DFT results

crystal & case & method & remark & result \\
\hline
missing O atom with 2 F atoms added, near the boundary of amorphous Al2O3 on amorphous InGaZn4O7 & 1.9 angstroms inside the Al2O3 (amorphous) from interface 1 & r2SCAN & one site in one model; a lower structure may be missing; not checked against measurements & Eb relative to 2 free F atoms (positive if bound), EF at the VBM of a-InGaZn4O7 6.52 eV; Eb relative to 2 free F atoms (positive if bound), EF at midgap of a-InGaZn4O7 7.85 eV; E_bind(2 F) referenced to free atoms, positive for binding, at EF = EC of a-InGaZn4O7 9.17 eV \\
missing O atom with 2 F atoms added, near the boundary of amorphous Al2O3 on amorphous InGaZnO4 & 0.2 angstroms inside the InGaZnO4 (amorphous) from interface 1 & HISS & one site in one model; a lower structure may be missing; not checked against measurements & EB (positive = exothermic binding) from 2 atomic F, same charge +2 on both sides of the reaction 6.35 eV; Eb relative to 2 free F atoms (positive if bound), EF at the VBM of a-InGaZnO4 6.35 eV; Eb relative to 2 free F atoms (positive if bound), EF at midgap of a-InGaZnO4 6.35 eV \\
an O vacancy with added 2 F near the interface of amorphous SiO2 on amorphous InGaZnO4 (model 2) & 6.6 Å into the amorphous InGaZnO4 from interface 1 & r2SCAN & one site in one model; a nearby site is lower; a lower state of another sort isn't counted; a lower structure may be missing; not checked against measurements & Eb relative to 2 free F atoms (positive if bound), EF at the VBM of a-InGaZnO4 7.60 eV; Eb relative to 2 free F atoms (positive if bound), EF at midgap of a-InGaZnO4 9.11 eV \\
missing O atom with 2 F atoms added, near the boundary of amorphous HfO2 on amorphous In3GaZn2O8 & 2.9 angstroms inside the In3GaZn2O8 (amorphous) from interface 1 & r2SCAN & one site in one model; includes a wider rearrangement of the stack; a lower structure may be missing; not checked against measurements & Eb relative to 2 free F atoms (positive if bound), EF at the VBM of a-In3GaZn2O8 6.64 eV; Eb relative to 2 free F atoms (positive if bound), EF at midgap of a-In3GaZn2O8 7.82 eV; E_bind(2 F) referenced to free atoms, positive for binding, at EF = EC of a-In3GaZn2O8 9.00 eV \\
missing O atom with 2 F atoms added, near the boundary of amorphous HfO2 on amorphous InGa3Zn2O8 & 2.5 angstroms inside the InGa3Zn2O8 (amorphous) from interface 1 & HSE06 & one site in one model; includes a wider rearrangement of the stack; a lower structure may be missing; not checked against measurements & Eb relative to 2 free F atoms (positive if bound), EF at the VBM of a-InGa3Zn2O8 2.99 eV; Eb relative to 2 free F atoms (positive if bound), EF at midgap of a-InGa3Zn2O8 5.85 eV \\
regular C-C bond with added 2 F near the interface of SiO2 on the polar faces of 4H-SiC (model 4) & depth 1.1 Å in the 4H-SiC, SiO2 on Si-face (0001), interface 1 & HISS & one site in one model; the defect moves or rebonds away from this site; the passivant doesn't stay bonded at the defect; not checked against measurements & EB (positive = exothermic binding) from 2 atomic F, same charge +1 on both sides of the reaction 5.85 eV \\